First-principles data

bare GaN(10-10) surface, O atom (bonded to H and C, and to Ga of the surface; donating an H bond to N) of intact adsorbed EtOH, at a coverage of 1.01/nm²; HSE06 ΔSCF on r²SCAN+rVV10 geometries (remark: its lab check passed, but had no case like this; at best metastable, as a reacted form is lower); O 1s binding energy (referenced to the vacuum level of the adsorbate-free surface, calibrated to one measured line): 537.31 eV
bare Cu(100), ordered monolayer of the thiol C18H38S (R-SH → RS* + ½ H2, R = octadecyl), 5.26 molecules per nm², 2 per cell; rev-vdW-DF2 (remark: this kind of calculation missed its lab check; without the metal adatoms that real thiolates bind); height of the monolayer's topmost atom above that of the uncoated surface, excluding hydrogen atoms: 21.8 Å
the third intermediate in the aqueous cleavage of the Ge-O bond of Ge(OH)2F-OGe(OH)3 (a cluster model of GeO2) by HF2⁻, 3 further explicit waters, etchant at 1 mol/L, associative path; at this point: adduct; B3LYP-D4/C-PCM; Ge–O(leaving group) distance: 2.061 Å
a regular Si-Si bond with added 2 H near the interface of nitrided SiO2 on Si(001), 1.2 Å into the Si from interface 1; HISS (remark: one site in one model; a metastable level in HSE06; the same calculation in HSE06 missed its lab check); E<sub>t</sub> − E<sub>v</sub> (+2/+1), Si: 0.73 eV
rhodium monosilicide (RhSi) (P2<sub>1</sub>3), rhodium-on-silicon antisite (Rh<sub>Si</sub>); RPBE + dilute-defect thermodynamics (remark: not checked against measurements); apparent defect formation energy at 300 °C, stoichiometric composition: 1.90 eV; E<sub>f</sub>^eff (300 °C, 0.2 at.% excess Rh): -0.11 eV; E<sub>f</sub>^eff (300 °C, 0.2 at.% excess Si): 3.94 eV
LaNi<sub>2</sub>Si<sub>2</sub> (I4/mmm), r²SCAN geometry; HSE06; v<sub>F</sub> (Fermi-surface average): 6.79 ×10⁵ m/s
hydroxylated (0001) surface of α-Al<sub>2</sub>O<sub>3</sub> at a bridging OH coverage of 15.3 nm⁻², band of the antisymmetric Al-O stretch of OH bonded to two Al (mixed with the skeletal bend at Al bonded to six O; bend of OH bonded to two Al; one mode per cell) at the reacting site after the step O-H* + O-HfCl3* → (O)2HfCl2* + HCl (earlier: HfCl4 binds at O-H and loses Cl as HCl), in-plane cell area of 1.4 nm²; PBEsol (remark: not checked against measurements; the product may have lower forms; less sure, as it couples to atoms that were held; rough, from few k-points); in-plane IR intensity per cell (x + y): 670 km/mol
clean (110) facet of W, reaction Hf(NMe2)4 → Hf(NMe2)3* + NMe2* (Hf(NMe2)4 = tetrakis(dimethylamido)hafnium) at a full inhibitor layer of benzotriazole (bound by benzotriazole → C6H5N3*; 2.0 per nm²), A = 1.48 nm² per cell; rev-vdW-DF2//r²SCAN+rVV10 (remark: not checked against measurements); apparent barrier (transition state vs. separated reactants): 0.96 eV; barrier height measured from the adsorbed state: 1.90 eV; transition-state destabilization by the inhibitor (positive if raised), inhibited minus uninhibited surface at their respective best sites: 3.96 eV; reaction energy to the adsorbed products, relative to the separated reactants: -1.11 eV
amorphous InGaZnO<sub>4</sub>, Zn atom (bonded to 4 O; 2.61 Å from the defect) at interstitial H (charge -1; as a hydroxyl; nearest metals Zn at 2.4 Å, Zn at 2.5 Å, Zn at 2.6 Å, In at 2.6 Å and Ga at 2.8 Å); HSE06 on r²SCAN geometries (remark: such values missed their lab check; a learned potential made the glass; it may ionize in a larger cell; metals trap two of the electrons, and in HSE06 such forms are almost never as stable as charge +1); ⁶⁷Zn quadrupolar coupling constant C_Q: 22.4 MHz
clean (110) facet of Mo, reaction [O]* + Ru(tmm)(CO)3 → [O]Ru(tmm)(CO)2* + CO (Ru(tmm)(CO)3 = tricarbonyl(trimethylenemethane)ruthenium) at a full inhibitor layer of acetic acid (bound by AcOH → C2H3O* + O* + ½ H2; 3.9 per nm²), A = 1.54 nm² per cell; r²SCAN+rVV10 (remark: not checked against measurements; the separated products may be too high); reaction energy between isolated reactants and isolated products: 0.91 eV
GaMe3 adsorbed on bare α-quartz SiO2(0001), closed by siloxane bridges, molecular adsorption, coverage 0.70 nm⁻²; r²SCAN+rVV10; net QTAIM charge of the adsorbate: 0.01 e; vacuum-level change caused by the adsorbate: 0.12 eV
bond-breaking attack of two HF on the Si–Si bond of the Si model cluster Si(SiH<sub>3</sub>)F<sub>2</sub>-SiH<sub>3</sub> in water, associative mechanism, 3 additional explicit waters, preformed etchant complex at 1 mol/L; r²SCAN-D4/SMD//B3LYP-D4 (remark: this method missed its lab check); Gibbs free energy barrier at 25 °C (largest rise from the reactants or any preceding minimum): 83.2 kJ/mol; base-10 logarithm of the per-bond Eyring rate in s⁻¹ at 25 °C and a pre-associated etchant concentration of 1 mol L⁻¹: -1.8
In-Ga-Zn oxide (amorphous, 2:1:1 metal atomic ratio), O atom (bonded to 2 In and 2 Zn; 2.56 Å from the defect) at interstitial H (charge -1; as H on metal; nearest metals In at 1.8 Å, Zn at 2.0 Å, In at 2.8 Å, In at 2.9 Å and Ga at 2.9 Å); r2SCAN (remark: not checked against measurements; a learned potential made the glass; usually not the lowest form at this charge; without the cell's charged background, about 0.2 eV higher per unit of positive charge; with the core hole its sign may differ); initial-state O 1s core-level binding energy shift relative to the O average in the defect-free film: 0.19 eV; O 1s binding energy shift without final-state effects, relative to the same atom in the absence of the defect: -0.39 eV
ruthenium metal (Ru) (Fm-3m), Cr substituting for Ru at the (111) coherent twin boundary; r2SCAN; net atomic charge of Cr from Bader analysis, site nearest the fault plane: 0.86 e; distance between chromium and its closest atom, for Cr on the site nearest the fault plane: 2.636 Å; net atomic charge of Cr from Bader analysis, far from the fault: 0.87 e; shortest interatomic distance to Cr at a site far from the fault: 2.681 Å; relaxation volume far from the fault: -0.4 Å³
wurtzite Al0.83Sc0.17N with In on 12.5% of the cation sites, stress-free, one quasi-random Al34Sc8In6N48 cell; r2SCAN (remark: the same calculation in r2SCAN+rVV10 missed its lab check); thickness-extensional coupling factor squared, k_t²: 9.6 %
amorphous In-Ga oxide (In:Ga = 3:1), O atom (of a hydroxyl; neighbours Ga at 1.92 Å (which has 5 O), In at 2.14 Å (6 O), In at 2.25 Å (6 O); H at 1.021 Å; 1.02 Å from the defect) at interstitial H (charge +1; as a hydroxyl; nearest metals Ga at 2.4 Å, In at 2.5 Å, Ga at 2.5 Å, In at 2.5 Å and In at 2.6 Å); LAK with a full core hole on r²SCAN geometries (remark: such values missed their lab check; a learned potential made the glass; the structure isn't a minimum in HSE06); shift in the O K-edge absorption threshold with respect to the same atom without the defect: 2.08 eV; shift in the center of gravity of the O K-edge absorption relative to the same atom without the defect: 1.01 eV